Calculated properties

crystal & space group & system & method & density of states within about 0.4 eV of the Fermi energy [states/eV per atom] \\
\hline
Pt$_{5}$PdSe$_{12}$ & C2/m, no. 12 & $\mathrm{Br_{Se}}$ (site 4 of 4), 1 of 24 replaced & TASK & 0.146 \\